Cu2Mn (102) (P4/nmm, No. 129)
functional: r²SCAN
work function: 4.1 eV

Zr2Mn3Ge (P63/mmc), (11-20) surface
functional: r²SCAN
work function: 4.0 eV

Sn2Pb (312) (C2/m, No. 12)
functional: r²SCAN
work function: 4.0 eV

tau-MnAl (P4/mmm), (101) surface
functional: r²SCAN
work function: 4.7 eV

V5CrGa3N3 (C2/m), (201) surface
functional: r²SCAN
work function: 4.3 eV

AgPtPd2Ni2 (103) (P4/mmm, No. 123)
functional: r²SCAN
work function: 4.8 eV

HfSc3H8 (112) (I4/mmm, No. 139)
functional: r²SCAN
work function: 3.2 eV

VTiN2 (10-17) (R-3m, No. 166)
functional: r²SCAN
work function: 3.2 eV

PtMnO4 (100) (I41md, No. 109)
functional: r²SCAN
work function: 7.1 eV

BeMn3Nb2 (10-17) (R-3m, No. 166), NSP calculation
functional: PBEsol
work function: 4.1 eV

Co4Fe3 (107) (I4/mmm, No. 139)
functional: r²SCAN
work function: 4.9 eV

ZrScS2 (10-10) (P63/mmc, No. 194)
functional: r²SCAN+rVV10
work function: 4.1 eV

Ni3SiH (111) (Pm-3m, No. 221), NSP calculation
functional: r²SCAN
work function: 4.9 eV

Pd2Ni (012) (Pnma, No. 62)
functional: r²SCAN
work function: 4.8 eV

MoV (311) (Fd-3m, No. 227)
functional: r²SCAN
work function: 4.0 eV

Al2Ta2Hf3Si (001) (Cmcm, No. 63)
functional: r²SCAN
work function: 3.7 eV

SnIr5RuScB (010) (Imm2, No. 44)
functional: r²SCAN
work function: 4.6 eV

W4TiSi3 (110) (I4/mcm, No. 140)
functional: r²SCAN
work function: 4.8 eV

antifluorite Rh2As (100)
functional: r²SCAN
work function: 4.8 eV

AlMn2NbC2 (10-12) (P63/mmc, No. 194)
functional: r²SCAN
work function: 4.1 eV

Bi6RuO12 (P-1), (10-1) surface
functional: r²SCAN
work function: 4.5 eV

Ca2Ni7 (R-3m), (0001) surface
functional: r²SCAN
work function: 2.7 eV

Pb4Pd4CoZr4 (001) (P-42m, No. 111)
functional: r²SCAN
work function: 4.0 eV

SnZnAg2 (001) (P4/mmm, No. 123)
functional: r²SCAN+rVV10
work function: 4.5 eV

Al2CoMn5Ta4 (010) (C2/m, No. 12)
functional: r²SCAN
work function: 4.1 eV

FeMnB (131) (Cmcm, No. 63)
functional: r²SCAN
work function: 4.1 eV

Bi2InCdSr (10-17) (R-3m, No. 166)
functional: r²SCAN
work function: 3.9 eV

Ti2BC (10-1) (C2/m, No. 12)
functional: r²SCAN
work function: 3.8 eV

PtIr2Zr (212) (P4/mmm, No. 123)
functional: r²SCAN
work function: 4.5 eV

W4Tc (I4/m), (431) surface
functional: r²SCAN
work function: 4.3 eV

Fe2V2C3 (001) (C2/m, No. 12)
functional: r²SCAN
work function: 4.0 eV

Co4Mn2Si (10-17) (R-3m, No. 166)
functional: r²SCAN
work function: 4.8 eV